{"compound": "In2Ga2AlSb2As3", "space_group": "Cm", "method": "PBEsol+D3(BJ)", "remark": "doubtful: it includes the strain energy of another functional's geometry", "energy of mixing from In2Ga2AlSb5 and In2Ga2AlAs5 in the Cm structure [meV/atom]": 3.402}
{"compound": "In2Ga2AlSb3As2", "space_group": "Cm", "method": "PBEsol+D3(BJ)", "remark": "doubtful: it includes the strain energy of another functional's geometry", "energy of mixing from In2Ga2AlSb5 and In2Ga2AlAs5 in the Cm structure [meV/atom]": 15.53}